Calculated properties

[MS2] Pd4Si3Ge (Pm) (remark: doubtful: it includes the strain energy of another functional's geometry): ΔE_mix vs. Pnma PdSi and Pnma PdGe = 4.642 meV/atom